formula  space group  case  theory  ionization potential [eV]  expt.
Hg$_{2}$CdS$_{3}$(11$\bar{2}$0) surface  P3m1  4.2 Å film  GGA-PBE  5.6  -
K4ZnP2  R-3m  (11-20) surface, 11.2 Å film  HSE06@PBE  3.2  -
InCu$_{2}$AlO$_{4}$(11$\bar{2}$0) surface  P$\bar{3}$m1  7.8 Å film  DFT-LDA  5.0  -
Si$_{2}$CGe(1 1 0) surface  Pmn2$_{1}$  12.7 Å film  r²SCAN  4.8  -
LuNaO$_{2}$(0 0 1) surface  I4$_{1}$/amd  7.5 Å film  GGA-PBE  4.4  -
MgTe (magnesium telluride)  P6$_{3}$mc  (10$\bar{1}$0) facet, 8.0 Å film  PBE0@PBE  6.5  -
4H-zinc sulfide(11$\bar{2}$0) surface  -  9.5 Å film  HSE06@PBE  6.9  ZnS (phase not stated): ionisation energy 7.5 eV
ZnBeO$_{2}$(1 1 0) surface  I$\bar{4}$2d  6.1 Å film  GGA-PBE  6.2  -